Calculated properties

- α-Al2O3 (R-3c), interstitial Ru, charge +1, spin 1/2, about Ci symmetry, nucleus: Al with 6 O at 1.84 to 2.05 Å, 2.84 Å from the atom with the most spin, mean of 2 alike: r2SCAN on HSE06 geometries (remark: the isotropic part lacks core polarization) isotropic ²⁷Al hyperfine coupling a -3.11 MHz, axial ²⁷Al hyperfine coupling b (A∥ = a + 2b) 0.71 MHz
- aluminium nitride, defect pair of B incorporated on the Al sublattice and B incorporated on the Al sublattice, charge -1, spin 1/2, about C1 symmetry, nucleus: Al with 4 N at 1.89 to 1.94 Å, 2.47 Å from the atom with the most spin: HSE06 hybrid DFT (remark: this charge is never the stable one; the isotropic part lacks core polarization) isotropic ²⁷Al hyperfine coupling a -10.4 MHz, axial ²⁷Al hyperfine coupling b (A∥ = a + 2b) 6.38 MHz